Computed values

When Ca-substituted Ruddlesden-Popper Sr4Ti3O10 (1 Ca on Sr sites per 2 f.u.) (cell and ions fully relaxed at 0 GPa, P1) is calculated with r2SCAN+rVV10 (remark: not checked against measurements), the effective number of nearest neighbors around Ca is 7.2, the max. Ca displacement from ideal site is 0.17 Å, the mean distance between titanium and its coordinating neighbours is 1.950 Å, the minimum first-shell bond length R_min of Ti is 1.903 Å, the effective number of nearest neighbors around Ti is 6 and the max. Ti displacement from ideal site is 0.10 Å.